{"formula": "Ni(CH3C(O)CHC(CH2)O)(acac) adsorbed on Al-terminated Ni2Al3(10-11)", "case": "acac: acetylacetonate", "xc": "r2SCAN+rVV10//rev-vdW-DF2", "remark": "the same calculation in rev-vdW-DF2 missed its lab check", "energy of formation from Ni(s), CH4(g), H2O(g) and H2(g) [eV]": 7.00}
{"formula": "monoclinic ZrO2", "sg": "P21/c", "case": "Ni on Zr's site, net spin 2 μB at charge +2 and 1 μB at charge +1, in a metastable form at charge +2", "xc": "HISS", "remark": "the same atoms are lower as another defect; a lower electronic state was found; the carrier changes its orbital on the way; the host also self-traps holes; such barriers missed their lab check, and real ones can be far lower", "hole capture barrier from Marcus theory (initial charge state +1) [eV]": 0.05}
{"formula": "rupture of the In–O linkage of In(OH)2(H2O)–OSi(OH)3 (a molecular model of indium silicate) on reaction with H3PO4 in water", "case": "microsolvated by 3 extra waters, 1 mol/L etchant, metal binds the entering ligand first", "xc": "LC-ωPBE-D3(BJ)/SMD//B3LYP-D4", "remark": "this method missed its lab check; the change with temperature is unreliable; the metal has fewer neighbors than in many solids, so may react far more easily than its film; the metal may hold too few waters; ωB97M-V's barriers on metals are below measured ones; forms with a further bridge, which can be much lower, were left out", "log10 of the reaction rate per bond in 1/s from the Eyring equation at 80 °C with 1 M etchant": 5.4, "log10 of the reaction rate per bond in 1/s from the Eyring equation at 160 °C with 1 M etchant": 7.0}
{"formula": "the reactant complex of the gas-phase ligand exchange CoCl2 + Si2H6 → CoHCl + SiH3SiH2Cl", "case": "quartet", "xc": "ωB97X-D3(BJ)", "length of the Co–Cl bond that is cleaved in the reaction [Å]": 2.18, "Co-Cl MBO (bond broken on reaction)": 0.89, "length of the Si–H bond that is cleaved in the reaction [Å]": 1.52, "Si-H MBO (bond broken on reaction)": 0.75, "distance between the Co and H atoms that become bonded in the reaction [Å]": 1.93, "MBO(Co–H) for the bond formed during the reaction": 0.21}
{"formula": "bare TiN(100)", "case": "one impact of a neutral 50 eV Ar atom, incident along the normal, aimed at a point 0.1 Å from the highest Ti atom, on a line that passes 0.10 Å from Ti 0.2 Å below the top and 0.10 Å from N 2.2 Å below the top, slab at 0 K, depths below the host's highest atom, negative above it", "xc": "r2SCAN molecular dynamics", "remark": "one trajectory, not a mean", "kinetic energy (KE) of the substrate atoms at a simulation time of 0.8 fs [eV]": 0.00, "kinetic energy (KE) of the substrate atoms at a simulation time of 5 fs [eV]": 0.00, "kinetic energy (KE) of the substrate atoms at a simulation time of 9.2 fs [eV]": 0.00, "kinetic energy (KE) of the substrate atoms at a simulation time of 13.4 fs [eV]": 0.00, "kinetic energy (KE) of the substrate atoms at a simulation time of 17.7 fs [eV]": 0.25, "kinetic energy (KE) of the substrate atoms at a simulation time of 21.9 fs [eV]": 10.30}
{"formula": "Si-Si bond oxidation by H2SO5 in water (silicon cluster model SiH(SiH3)(OH)-SiH3)", "case": "3 extra waters included explicitly, relative to the preassociated etchant at 1 M, multistep oxidation path", "xc": "ωB97M-V/SMD//B3LYP-D4", "remark": "this method missed its lab check; the change with temperature is unreliable; probably too high, as this functional overestimates saddles with a long O-O bond", "Gibbs free energy barrier at 80 °C (largest rise from the reactants or any preceding minimum) [kJ mol⁻¹]": 101.3, "log10(k_Eyring/s⁻¹) per bond at 80 °C with 1 mol/L pre-associated etchant": -2.1, "Gibbs free energy barrier at 130 °C (largest rise from the reactants or any preceding minimum) [kJ mol⁻¹]": 109.7, "log10(k_Eyring/s⁻¹) per bond at 130 °C with 1 mol/L pre-associated etchant": -1.3}
{"formula": "amorphous In-Ga-Zn oxide (In:Ga:Zn = 1:2:1)", "case": "Ga atom (bonded to 4 O; 3.34 Å from the defect) at interstitial H (charge -1; as H on metal; nearest metals Ga at 1.6 Å, Zn at 2.1 Å, In at 2.8 Å, Zn at 3.0 Å and Zn at 3.2 Å)", "xc": "LAK on r2SCAN geometries", "remark": "such values missed their lab check; a learned potential made the glass; usually not the lowest form at this charge", "⁷¹Ga QCC (C_Q) [MHz]": 10.6}
{"formula": "gaseous Rh(Me-amd)2", "case": "name: bis(N,N'-dimethylacetamidinato)rhodium", "xc": "binary-encounter-Bethe (BEB) theory on G0W0 levels//ωB97X-D3(BJ)", "remark": "not checked against measurements", "electron collisional ionisation rate coefficient in a Maxwellian plasma with kT_e = 2 eV [m³/s]": 3e-15, "electron collisional ionisation rate coefficient in a Maxwellian plasma with kT_e = 3 eV [m³/s]": 1.6e-14, "electron collisional ionisation rate coefficient in a Maxwellian plasma with kT_e = 5 eV [m³/s]": 7.5e-14, "electron collisional ionisation rate coefficient in a Maxwellian plasma with kT_e = 10 eV [m³/s]": 3.2e-13}
{"formula": "cubic Sc2O3", "sg": "Ia-3", "case": "F on O's site next to Zr on Sc's site, charge 0, on the Sc site with 6 O at 2.08 to 2.16 Å, atom: Zr with 5 O at 2.05 to 2.24 Å and 1 F at 2.64 Å, part of the defect", "xc": "r2SCAN ΔSCF", "remark": "such values missed their lab check, which had only other elements", "Zr 3d binding energy minus that of zirconium substituting for scandium in charge state +1 [eV]": -1.85, "initial-state term of ΔE_B(Zr 3d) (reference: Zr on the Sc site, defect charge +1) [eV]": -1.13, "final-state relaxation contribution to the Zr 3d BE shift (reference: Zr on the Sc sublattice at charge +1) [eV]": -0.72}
{"formula": "lone Nb adatom at a square-microfaceted A step on Os(0001)", "xc": "RPBE", "ΔE(terrace → step foot) [eV]": -1.295}
{"formula": "periclase (magnesium oxide)", "case": "Al_Mg–Li_Mg center, in the q = 0 charge state", "xc": "DFT (r2SCAN)", "remark": "such values missed their lab check, which had only other elements", "Mg 2p ΔBE (initial state, defective minus perfect crystal, 3-atom average at 3.9 Å from the defect center) [eV]": -0.15, "initial-state Mg 2p core-level binding energy shift relative to the pristine crystal for an atom 4.4 Å from the defect center [eV]": -0.13}
{"formula": "cubic nickel monoaluminide", "sg": "Pm-3m", "case": "under (110)[1-10] shear, all other stress components relaxed", "xc": "DFT (r2SCAN)", "remark": "past the first instability in r2SCAN", "effective elastic constant of the slowest sound wave at shear strain γ = 49% [GPa]": -13.5, "effective elastic constant of the slowest sound wave at shear strain γ = 52.5% [GPa]": -23.0}
{"formula": "Ge vacancy near the SiO2/Si0.5Ge0.5(001) interface (Si0.5Ge0.5 strained to Si)", "case": "distance into Si0.5Ge0.5 from interface 1: 6.4 Å, first coordination shell of 2 Ge and 2 Si", "xc": "hybrid DFT (HSE06)", "remark": "one site in one model; the defect moves or rebonds away from this site", "total spin magnetisation in charge state -4 [Bohr magnetons]": 0.00, "minimum Si-Ge distance across the vacancy (q = -4) [Å]": 2.51}
{"formula": "clean AlN(10-10)", "case": "C atom (in C6H18N3Ti; bonded to 3 H and N; C-N 1.47 Å; one of 5 alike) of the adsorbed product of the step Ti(NMe2)4 → Ti(NMe2)3* + NMe2*, adsorbate coverage of 1.08 per nm²", "xc": "PBEsol ΔSCF on r2SCAN+rVV10 geometries", "remark": "its lab check passed, but had no case like this; the product may have lower forms", "binding energy E_b of the carbon 1s level with respect to the vacuum level of the surface without adsorbates (calibrated to one measured line) [eV]": 290.76}
{"formula": "otherwise clean Si0.25Ge0.75(001)-2×1", "case": "band of the Si-H stretch of SiH bonded to two Ge and Si (2 modes per cell) at the reacting site before the step H* + H* → H2(g) (at the two atoms of one dimer (Si-H and Si-H)), A_cell = 2.5 nm²", "xc": "r2SCAN+rVV10", "remark": "not checked against measurements", "I_IR per cell (E ⊥ surface) [km/mol]": 31}
{"formula": "vapor-phase conversion of Nb(CH3O)5 to Nb(N(CH3)2)(CH3O)4 by ligand exchange with SiH3N(CH3)2 (byproduct SiH3OCH3)", "xc": "PW6B95-D3(BJ)//ωB97X-D3(BJ)", "remark": "not checked against measurements", "298 K enthalpy of the transition structure for elementary step 2 of 2 on the singlet PES relative to infinitely separated reactants [kJ mol⁻¹]": -16.1}